Computed values

[r²SCAN] Y2VZnN [P4/mmm]: nearest neighbours (V–N) = 1.94 Å, nearest neighbours (Y–N) = 2.45 Å, nearest neighbours (Y–Zn) = 3.13 Å
[r2SCAN+U+rVV10] FeI3Cl4 [Imm2]: nearest neighbours (Fe–Cl) = 2.18 Å, nearest neighbours (I–I) = 2.73 Å
[r²SCAN] Ba3NiZn3 [C2/m]: nearest neighbours (Ni–Zn) = 2.49 Å, nearest neighbours (Zn–Zn) = 2.89 Å, nearest neighbours (Ba–Zn) = 3.23 Å
[r2SCAN+rVV10] BiHg4Se2Cl5 [P21/c]: nearest neighbours (Hg–Se) = 2.49 Å, nearest neighbours (Hg–Hg) = 2.58 Å, nearest neighbours (Bi–Cl) = 2.65 Å
[r²SCAN] Ba6NiAg2 [P21/c]: nearest neighbours (Ba–Ni) = 3.01 Å, nearest neighbours (Ba–Ag) = 3.42 Å
[r²SCAN] Hf4Bi2SbAs [P-3m1]: nearest neighbours (Hf–As) = 2.67 Å, nearest neighbours (Hf–Sb) = 2.83 Å, nearest neighbours (Hf–Bi) = 2.99 Å
[r²SCAN] Ta4NbMo5 [P4/mmm]: nearest neighbours (Nb–Mo) = 2.78 Å, nearest neighbours (Ta–Mo) = 2.78 Å
[r²SCAN] Y2AgSi [Amm2]: nearest neighbours (Ag–Si) = 2.72 Å, nearest neighbours (Y–Si) = 3.02 Å, nearest neighbours (Y–Ag) = 3.04 Å
[r2SCAN+rVV10] CdPuCl6 [C2/m]: nearest neighbours (Pu–Cl) = 2.58 Å, nearest neighbours (Cd–Cl) = 2.61 Å
[r²SCAN] Ta4WGeB2 [I4/mcm]: nearest neighbours (B–B) = 2.12 Å, nearest neighbours (Ta–B) = 2.41 Å, nearest neighbours (W–B) = 2.46 Å, nearest neighbours (Ta–Ge) = 2.65 Å
[r²SCAN] Pr2Cu2O5 [Pbam]: nearest neighbours (Cu–O) = 1.91 Å, nearest neighbours (Pr–O) = 2.49 Å
[r2SCAN+U] K4PuF10 [C2/m]: nearest neighbours (F–F) = 2.00 Å, nearest neighbours (Pu–F) = 2.17 Å, nearest neighbours (K–F) = 2.59 Å
[r²SCAN] AgBiO2 [P63/mmc]: nearest neighbours (Ag–O) = 2.06 Å, nearest neighbours (Bi–O) = 2.39 Å
[r²SCAN] CaPtAuAl2 [P4/nmm]: nearest neighbours (Pt–Al) = 2.44 Å, nearest neighbours (Au–Al) = 2.58 Å, nearest neighbours (Ca–Al) = 3.31 Å
[r²SCAN] LaNiZr2N4 [Cmcm]: nearest neighbours (Ni–N) = 1.95 Å, nearest neighbours (Zr–N) = 2.15 Å, nearest neighbours (La–N) = 2.46 Å
[r2SCAN+rVV10] LaPaTe4 [P21/m]: nearest neighbours (Pa–Te) = 3.07 Å, nearest neighbours (Te–Te) = 3.10 Å, nearest neighbours (La–Te) = 3.19 Å
[r²SCAN] La2IrZn3 [Cm]: nearest neighbours (Zn–Zn) = 2.59 Å, nearest neighbours (Ir–Zn) = 2.62 Å, nearest neighbours (La–Ir) = 2.93 Å, nearest neighbours (La–Zn) = 3.05 Å
[r2SCAN+U] PbMn(SeO4)2 [R32]: nearest neighbours (Se–O) = 1.65 Å, nearest neighbours (Mn–O) = 2.21 Å, nearest neighbours (Pb–O) = 2.88 Å
[r2SCAN+rVV10] RbTlNpTe3 [P21/m]: nearest neighbours (Tl–Te) = 3.06 Å, nearest neighbours (Np–Te) = 3.08 Å, nearest neighbours (Rb–Te) = 3.60 Å
[r²SCAN] Hf3ZrO [Pm-3m]: nearest neighbours (Hf–O) = 2.26 Å, nearest neighbours (Hf–Zr) = 3.19 Å
[r²SCAN] Fe2AsS3 [Pm]: nearest neighbours (Fe–S) = 2.22 Å, nearest neighbours (As–S) = 2.27 Å
[r²SCAN] MgZrPt2Zn2 [P-3m1]: nearest neighbours (Pt–Zn) = 2.52 Å, nearest neighbours (Mg–Zn) = 2.85 Å, nearest neighbours (Zr–Pt) = 2.93 Å
[r²SCAN] BaMg4Ag4 [I4/m]: nearest neighbours (Mg–Ag) = 2.70 Å, nearest neighbours (Ba–Ag) = 3.58 Å
[r2SCAN+rVV10] C12H6O4S2 [P21/c]: nearest neighbours (C–H) = 1.08 Å, nearest neighbours (C–C) = 1.33 Å, nearest neighbours (C–O) = 1.37 Å, nearest neighbours (C–S) = 1.72 Å